First-principles data

With HSE06, we obtain for Au3KCs2As2 [R-3m] a calculated least direct gap of 2.00 eV, a calculated band gap with spin-orbit coupling of 1.69 eV and a calculated least direct gap with spin-orbit coupling of 1.97 eV.

With HSE06, we obtain for MnRbCs2F6 [I4/m] a calculated band gap of 3.54 eV.

Calculations on SrNiRuGa2 [I-4m2] with r2SCAN yield an interband ε2 (3 eV) of 8.5 and an interband ε2 (5 eV) of 4.4.

With r2SCAN+U+rVV10, we obtain for NaMnBr2Cl [Cmcm] an electron mass (along a) of 0.61 m_e.

With r2SCAN, we obtain for NbTaCaO6 [P-31c] an electron effective mass of 5.50 electron masses.

With r2SCAN+rVV10, we obtain for rock-salt MnTe [Fm-3m] a largest spin moment within a sphere of 4.38 μB. In experiments on MnTe (NiAs type, P63/mmc), the ordered moment is 5 μB (for Mn).

Calculations on Mo2OCl8 [C2/m] with r2SCAN+U+rVV10 yield a quadrupole coupling size (O) of 1.82 MHz and a highest NQR line (O) of 0.545 MHz.

With r2SCAN+rVV10, we obtain for BiIn2As [I-42d] a bulk modulus of 48 GPa.